Compound, Space group, System, Method, Remark, Average volume per atom [Å3/atom]
La2Co2Sn, R-3m, -, hybrid DFT (HSE06), -, 29
Ge₂PbSn₃Sr₃Zn₆, "Fmm2, no. 42", -, PET-OMat-S (machine-learned potential), -, 25
CaZrSeO6, P312, +1.6% biaxial strain in the (11-20) plane, DFT-PBEsol, -, 13
S₃SeW₂, "Cm, no. 8", +1.2% biaxial strain in the (100) plane, GFN1-xTB (tight binding), doubtful: it relaxed to a cell whose proportions differ from the given one's by over 8%, 18
Li₈O₈SnZr, "Amm2, no. 38", -, MACE-MPA-0 (machine-learned potential), -, 11
LiNOSn, "Pmmn, no. 59", -, DFT (r2SCAN), -, 11
B₄CoFe₂Ni, "Amm2, no. 38", -, PET-OMat-S (machine-learned potential), -, 8
Co₂LiZr₂, "Immm, no. 71", -, MS2, -, 15